Simulation summary

We ran DD-PBE0 on HSE06 geometries on interstitial W in zinc-blende GaAs (F-43m) (charge +2, spin 1, about C3v symmetry) and found that its integrated spin density summed over all As sites is 0.51 electrons, its integrated spin density summed over all Ga sites is 0.18 electrons and its integrated spin density summed over all W sites is 1.31 electrons.